| crystal | system | functional | remark | result |
|---|---|---|---|---|
| amorphous HfO2 with 6.7 OH per nm² | reaction [CHO2]* + HfCp(NMe2)3 → NMe2* + [CHO2]Hf(C5H5)(NMe2)2* (HfCp(NMe2)3 = (cyclopentadienyl)tris(dimethylamido)hafnium) at a full inhibitor layer of HCOOH (bound by HCOOH + OH* → CHO2* + H2O; 6.7 per nm²), less one molecule per cell,, 1.19 nm² cell, gas at 10 Pa | transition-state theory on HSE06-D3(BJ)//r2SCAN+rVV10 | not checked against measurements; from a constrained structure, not a true saddle; one patch of a glass that a learned potential made; the product can fall back, so it assumes a further step that takes 1 s; the top may be a constrained point on the way into the layer; with estimated vibrations | log10 of the net rate per site in s⁻¹ at 150 °C, ignoring competing reactions -5.3; log10 of the net rate per site in s⁻¹ at 250 °C, ignoring competing reactions -8.2; log10 of the net rate per site in s⁻¹ at 350 °C, ignoring competing reactions -10.1 |
| methylated amorphous SiO2 (a model of SiOCH), with 2.8 Si-CH3 and 1.4 OH per nm², carrying the product of O-H* + Ru(cymene)(chd) → O-Ru(cymene)(chd·H)* | reaction Ru(cymene)(chd·H)* + H2 → Ru(chd·H)(H2)* + cymene (with further changes of bonds), 1.45 nm² slab cell, gas phase at 10 Pa | transition-state theory on rev-vdW-DF2//r2SCAN+rVV10 | not checked against measurements; a lower path may exist; one patch of a glass that a learned potential made; other bonds change too; the slab may have a lower form; with estimated vibrations | log10 of the net rate per site in s⁻¹ at 150 °C, ignoring competing reactions -12.4; log10 of the net rate per site in s⁻¹ at 250 °C, ignoring competing reactions -9.3; log10 of the net rate per site in s⁻¹ at 350 °C, ignoring competing reactions -7.2; log10 of the net rate per site in s⁻¹ at 450 °C, ignoring competing reactions -5.7 |
| bare Ru(0001) | reaction AlMe2(OiPr) → AlMe(OiPr)* + Me* (AlMe2(OiPr) = isopropoxodimethylaluminium) at a full inhibitor layer of bis(dimethylamino)dimethylsilane (bound by SiMe2(NMe2)2 → SiC6H17N2* + ½ H2; 1.9 per nm²), 1.57 nm² cell, gas at 10 Pa | transition-state theory on r2SCAN+rVV10 | not checked against measurements; from a constrained structure, not a true saddle; the inhibitors move aside, over an unknown barrier; the product can fall back, so it assumes a further step that takes 1 s; the top may be a constrained point on the way into the layer; with estimated vibrations | log10 of the net rate per site in s⁻¹ at 150 °C, ignoring competing reactions -0.8; log10 of the net rate per site in s⁻¹ at 250 °C, ignoring competing reactions -3.5; log10 of the net rate per site in s⁻¹ at 350 °C, ignoring competing reactions -5.4 |
| amorphous Si3N4 with 4.3 NH2 and 4.3 NH per nm² | reaction [C2F3O2]* + MoCl5 → Cl* + [C2F3O2]MoCl4 at a full inhibitor layer of CF3COOH (bound by CF3COOH + NH2* → C2O2F3* + NH3; 3.4 per nm²), 1.16 nm² cell, gas at 10 Pa | transition-state theory on rev-vdW-DF2//r2SCAN+rVV10 | not checked against measurements; its edge-sharing tetrahedra may be unusually reactive; one patch of a glass that a learned potential made; the slab has a lower form; with estimated vibrations | log10 of the net rate per site in s⁻¹ at 250 °C, ignoring competing reactions -17.0; log10 of the net rate per site in s⁻¹ at 400 °C, ignoring competing reactions -13.7; log10 of the net rate per site in s⁻¹ at 550 °C, ignoring competing reactions -11.5 |
| bare tungsten(110) | reaction Ru(tmm)(CO)3 → C7H5O3Ru* + H* (by C-H scission; Ru(tmm)(CO)3 = tricarbonyl(trimethylenemethane)ruthenium) at a full inhibitor layer of aniline (bound by aniline → C6H6N* + ½ H2; 2.0 per nm²), less one molecule per cell,, 1.48 nm² slab cell, gas phase at 10 Pa | transition-state theory on rev-vdW-DF2//r2SCAN+rVV10 | not checked against measurements; with estimated vibrations | log10 of the net rate per site in s⁻¹ at 150 °C, ignoring competing reactions 4.2; log10 of the net rate per site in s⁻¹ at 250 °C, ignoring competing reactions 4.2; log10 of the net rate per site in s⁻¹ at 350 °C, ignoring competing reactions 4.1 |
| bare molybdenum(110) | reaction Ru(tmm)(CO)3 → Ru(tmm)(CO)2* + CO* (Ru(tmm)(CO)3 = tricarbonyl(trimethylenemethane)ruthenium) at a full inhibitor layer of aniline (bound by aniline → C6H6N* + ½ H2; 2.6 per nm²), less one molecule per cell,, 1.54 nm² slab cell, gas phase at 10 Pa | transition-state theory on optB88-vdW//r2SCAN+rVV10 | not checked against measurements; from a constrained structure, not a true saddle; the product can fall back, so it assumes a further step that takes 1 s; with estimated vibrations | log10 of the net rate per site in s⁻¹ at 150 °C, ignoring competing reactions -14.3; log10 of the net rate per site in s⁻¹ at 250 °C, ignoring competing reactions -11.5; log10 of the net rate per site in s⁻¹ at 350 °C, ignoring competing reactions -9.6 |
| amorphous Al2O3 with 7.2×10¹⁴ OH/cm² | reaction [C2H5S]* + MoCl5 → Cl* + [C2H5S]MoCl4 at a full inhibitor layer of ethanethiol (bound by EtSH + OH* → C2H5S* + H2O; 4.5 per nm²), less one molecule per cell,, 1.11 nm² slab cell, gas phase at 10 Pa | transition-state theory on optB88-vdW//r2SCAN+rVV10 | not checked against measurements; from a constrained structure, not a true saddle; one patch of a glass that a learned potential made; the slab has a lower form; with estimated vibrations | log10 of the net rate per site in s⁻¹ at 250 °C, ignoring competing reactions 3.9; log10 of the net rate per site in s⁻¹ at 400 °C, ignoring competing reactions 3.3; log10 of the net rate per site in s⁻¹ at 550 °C, ignoring competing reactions 2.5 |
| bare TiN(100) | reaction [C4H9S]* + Ru(C6H6)(chd) → [C4H9S]Ru(C6H6)* + chd (Ru(C6H6)(chd) = (benzene)(1,3-cyclohexadiene)ruthenium) at a full inhibitor layer of butanethiol (bound by BuSH → C4H9S* + ½ H2; 5.6 per nm²), 1.78 nm² cell, gas at 10 Pa | transition-state theory on rev-vdW-DF2//r2SCAN+rVV10 | not checked against measurements; from a constrained structure, not a true saddle; its electronic state is in doubt; the final products' energy is unknown; the reference layer relaxed to a lower form; with estimated vibrations | log10 of the net rate per site in s⁻¹ at 150 °C, ignoring competing reactions -67.6; log10 of the net rate per site in s⁻¹ at 250 °C, ignoring competing reactions -54.9; log10 of the net rate per site in s⁻¹ at 350 °C, ignoring competing reactions -46.2 |
| bare Cu(111) | reaction Ru(tmm)(CO)3 → Ru(CO)3* + tmm* (Ru(tmm)(CO)3 = tricarbonyl(trimethylenemethane)ruthenium) at a full inhibitor layer of 1-hexyne (bound by BuCCH → C6H9* + ½ H2; 6.1 per nm²), 1.48 nm² cell, gas at 10 Pa | transition-state theory on optB88-vdW//r2SCAN+rVV10 | not checked against measurements; from a constrained structure, not a true saddle; the final products' energy is unknown; the inhibitors move aside, over an unknown barrier; with estimated vibrations | log10 of the net rate per site in s⁻¹ at 150 °C, ignoring competing reactions -50.4; log10 of the net rate per site in s⁻¹ at 250 °C, ignoring competing reactions -40.9; log10 of the net rate per site in s⁻¹ at 350 °C, ignoring competing reactions -34.4 |
| amorphous TiO2 with 4.1 OH per nm² | reaction O-H* + MoCl5 → O-MoCl4* + HCl at a full inhibitor layer of (dimethylamino)trimethylsilane (bound by SiMe3(NMe2) + H* → SiC3H9* + C2H7N; 3.4 per nm²), less one molecule per cell,, 1.46 nm² cell, gas at 10 Pa | transition-state theory on optB88-vdW//r2SCAN+rVV10 | not checked against measurements; one patch of a glass that a learned potential made; with estimated vibrations | log10 of the net rate per site in s⁻¹ at 250 °C, ignoring competing reactions 0.3; log10 of the net rate per site in s⁻¹ at 400 °C, ignoring competing reactions -0.1; log10 of the net rate per site in s⁻¹ at 550 °C, ignoring competing reactions -0.4 |
| bare cobalt(0001) | reaction MoCl5 → MoCl4* + Cl* at a full inhibitor layer of acetylacetone (enol) (bound by Hacac → C5H7O2* + ½ H2; 2.7 per nm²), less one molecule per cell,, 1.47 nm² slab cell, gas phase at 10 Pa | transition-state theory on rev-vdW-DF2//r2SCAN+rVV10 | not checked against measurements; the product can fall back, so it assumes a further step that takes 1 s; with estimated vibrations | log10 of the net rate per site in s⁻¹ at 250 °C, ignoring competing reactions -5.9; log10 of the net rate per site in s⁻¹ at 400 °C, ignoring competing reactions -4.6; log10 of the net rate per site in s⁻¹ at 550 °C, ignoring competing reactions -3.8 |